DFT results

[PBEsol] Mo at the Σ5 (310)[001] symmetric tilt grain boundary of Cu (fcc), substituted for Cu, areal solute concentration 1.24 atoms/nm² (remark: the functionals differ on the solute's moment): magnetic moment of the Mo solute = 0.00 μB